r²SCAN+rVV10 gives the etch step (*Si)2(*SiH)Si(NH2) + HCl(g) → (*Si)2SiCl(NH2) + *SiH2 (HCl breaking the Si-Si dimer bond) on (100)-oriented silicon (2×1 surface, 1 NH₂ + 1 H on each dimer, all NH₂ on one side of the dimer row) (in-plane cell area of 1.18 nm²) an interatomic distance between the newly bonded Si and Cl atoms in the product of 2.11 angstrom and an interatomic distance between the newly bonded Si and H atoms in the product of 1.48 angstrom.